Computed values

| Crystal | Space group | Functional | net spin moment [μB per atom] |
|---|---|---|---|
| GeBr2 | P-3m1 | r2SCAN+rVV10 | 0.00 |
| Ba-Tl-Bi compound Ba<sub>2</sub>TlBi | Fm-3m | r2SCAN meta-GGA | 0.00 |
| CaZn2P2 | P-3m1 | HSE06+D3 | 0.00 |
| ScGeH | I4<sub>1</sub>/amd | r2SCAN meta-GGA | 0.00 |
| Ca2Bi | I4/mmm | r2SCAN meta-GGA | 0.00 |
| Ca-Be-Ga compound CaBeGa | P-6m2 | DFT (PBEsol) | 0.00 |
| mercury bromide (HgBr) | I4/mmm | optB86b-vdW | 0.00 |
| La-Ag-Bi compound LaAgBi<sub>2</sub> | P4/nmm | r2SCAN meta-GGA | 0.00 |
| (ClO<sub>2</sub>)BF<sub>4</sub> | Cc | r2SCAN+D4 | 0.00 |
| Ba-Ir-Ga compound Ba<sub>2</sub>IrGa | Amm2 | r2SCAN meta-GGA | 0.00 |
| strontium gold hydride (SrAuH) | P-6m2 | r2SCAN meta-GGA | 0.00 |
| lithium gold phosphide (Li<sub>2</sub>AuP) | P6<sub>3</sub>/mmc | r2SCAN meta-GGA | 0.00 |
| ThSb<sub>2</sub>O<sub>2</sub>(BO<sub>3</sub>)<sub>2</sub> | R-3m | r2SCAN+rVV10 | 0.00 |
| Rb2PdCl4 | P4/mmm | r2SCAN+rVV10 | 0.00 |
| Fe2VGa | Fm-3m | r2SCAN meta-GGA | 0.00 |
| RaPdTl | P-62m | r2SCAN meta-GGA | 0.00 |
| Li10Sc3TeBr17 | P2/m | r2SCAN meta-GGA | 0.00 |
| Lu-Pt compound Lu<sub>2</sub>Pt | Pnma | r2SCAN+rVV10 | 0.00 |
| Pt-In compound Pt<sub>13</sub>In<sub>9</sub> | C2/m | r2SCAN meta-GGA | 0.00 |
| cesium bismuth selenide (CsBiSe<sub>2</sub>) | R-3m | r2SCAN+rVV10 | 0.00 |
| CaPb<sub>2</sub>Po<sub>3</sub> | P-3m1 | r2SCAN+rVV10 | 0.00 |
| MAX-phase Hf<sub>2</sub>SnN | - | r2SCAN meta-GGA | 0.00 |
| PdGeS3 | C2/m | rev-vdW-DF2 | 0.00 |
| sodium bismuth indium sulfide (Na<sub>2</sub>BiInS<sub>4</sub>) | P2/c | r2SCAN meta-GGA | 0.00 |
| Cu<sub>2</sub>ZnGeO<sub>4</sub> | C222 | HSE06 hybrid DFT | 0.00 |
| ordered Sn<sub>0.5</sub>Ge<sub>0.5</sub>O<sub>2</sub> | P2/c | r2SCAN meta-GGA | 0.00 |
| CsAsS<sub>2</sub> | C2/m | HSE06 hybrid DFT | 0.00 |
| Li-Ti-Ir compound LiTiIr<sub>2</sub> | I4/mmm | r2SCAN meta-GGA | 0.00 |
| Cs<sub>2</sub>KSbBr<sub>6</sub> | Fm-3m | r2SCAN+rVV10 | 0.00 |
| ScIrAl | Cmcm | r2SCAN meta-GGA | 0.00 |
| Zn2GaTaN4 | I-4 | r2SCAN meta-GGA | 0.00 |
| thallium barium vanadium oxide (Tl<sub>4</sub>BaV<sub>2</sub>O<sub>8</sub>) | I4<sub>1</sub>/a | r2SCAN+rVV10 | 0.00 |